m-HfO₂, Nb–Si complex (Nb_Hf–Si_Hf), lowest-energy configuration for each charge state by HSE06 (remark: not checked against measurements) → relaxation volume ΔV_rel of the -1 charge state, Fermi energy at the valence band edge -4.9 Å3, relaxation volume for q = -1, EF at the CBM -5.0 Å3
(101)-oriented alpha-cristobalite SiO₂ with 4.9 Q3 Si-OH surface sites per nm², band of the bend of OH bonded to Si (mixed with the motion of the slab's own bonds; Si-O stretch of OH bonded to Si; the lower in wavenumber of 2 such; 2 modes per cell) at the reacting site after the step O-HfCl3* + HCOOH → O-HfCl2(O2CH)* + HCl (earlier: HfCl4 binds at O-H and loses Cl as HCl), 1.6 nm² surface cell by r2SCAN+rVV10 (remark: the product may have lower forms; less sure, as it couples to atoms that were held) → proportion of the band due to the named motion 64 %